[r2SCAN+SOC] intermetallic YAg9Bi2 (space group No. 2), neutral vacant Bi site, 36-atom supercell, referenced to the pure elements (remark: doubtful: it includes the strain energy of another functional's geometry): formation energy = 0.9 eV
[rVV10] MnC6N6H8O2 (space group C2/m), neutral O vacancy, 46-atom cell, from the pure elements: formation energy = 1.9 eV
[HSE] Pb3SSe2 (space group No. 2), neutral vacant Pb site (site 3 of 4), 24-atom supercell, referenced to the pure elements (remark: doubtful: it includes the strain energy of another functional's geometry): formation energy = 2.7 eV
[SCAN+rVV10] In4Al3Sb7 (indium aluminum antimonide) (space group No. 8), neutral vacant In site (site 1 of 4), 42-atom supercell, referenced to the pure elements (remark: doubtful: it includes the strain energy of another functional's geometry): formation energy = 2.4 eV
[r²SCAN] CoCrFeO4 (cobalt chromium iron oxide) (space group No. 74), neutral vacant Cr site, 28-atom supercell, referenced to the pure elements (remark: not the ground state): formation energy = 5.7 eV
[r2SCAN+D3(BJ)-ATM] Zr3Ti2N5 (space group I4/mmm), neutral Zr-on-Ti antisite, 50-atom cell, from the pure elements (remark: doubtful: it includes the strain energy of another functional's geometry): formation energy = -0.3 eV
[GGA-PBEsol] SnGe5 (tin germanide) (space group No. 156), neutral Sn-on-Ge antisite defect (site 5 of 10), Sn-rich case, periodic cell with 48 atoms: formation energy = 0.2 eV
[r²SCAN] intermetallic Pd9Al2Bi (space group No. 123), neutral Pd-on-Al antisite defect, 48-atom supercell, referenced to the pure elements: formation energy = 2.5 eV
[r2SCAN+D3(BJ)] Be2HgZn3Te6 (space group Cm), neutral Te vacancy (site 1 of 6), 36-atom cell, from the pure elements (remark: doubtful: it includes the strain energy of another functional's geometry): formation energy = 3.6 eV
[GGA-PBEsol] intermetallic Mn2PdAu3 (space group No. 65), neutral vacant Mn site, 36-atom supercell, referenced to the pure elements: formation energy = 0.7 eV
[BEEF-vdW] intermetallic CoNi2AgAl4 (space group No. 123), neutral vacant Co site, 32-atom supercell, referenced to the pure elements (remark: doubtful: it includes the strain energy of another functional's geometry): formation energy = 0.7 eV
[HSE] ordered W0.625Mo0.375 (space group No. 155), neutral vacant Mo site, W-rich case, periodic cell with 32 atoms (remark: doubtful: it includes the strain energy of another functional's geometry): formation energy = 4.6 eV